crystal, symmetry, functional, calculated bandgap energy [eV], experimental value
CrBaH3, "Pm-3m, #221", HSE06, 0.0, -
BeLi2O2, "P-3m1, #164", r²SCAN+rVV10, 6.2, -
PdMgAs, "F-43m, #216", PBEsol, 0.0, -
NbSeS2, "P-1, #2", G0W0 with spin-orbit coupling, 1.0, -
WSc2O6, "P21212, #18", r²SCAN, 3.5, -
SrRaAs2, "P-6m2, #187", r²SCAN+rVV10, 0.2, -
HgRaTeS, "Cmc21, #36", HSE06, 1.4, -
digold sulfide, "Pbcm, #57", DD-r²SCANH with spin-orbit coupling, 2.1, -
SnLaSbO6, "R3, #146", an optimally tuned hybrid with spin-orbit coupling, 3.9, -
titanium(II) telluride, "P4/nmm, #129", PBEsol, 0.0, -
TiH4As2O9, I4, r²SCAN, 3.8, -
RbGeBr3, R3m, HSE06, 1.0, RbGeBr3 (perovskite): band gap = 2.74 eV